Simulation summary

r²SCAN+rVV10 run on (101)-oriented alpha-cristobalite SiO2 with 4.9 Q3 Si-OH surface sites per nm², band of the Si-O stretch of OH bonded to Si (mixed with the motion of the slab's own bonds; one mode per cell) at the reacting site before the step O-HfCl3* + H2S → O-HfCl2(SH)* + HCl (earlier: HfCl4 binds at O-H and loses Cl as HCl), 1.6 nm² cell (remark: not checked against measurements) finished: absolute IR intensity A per cell (E-field perpendicular to the surface) = 10 km/mol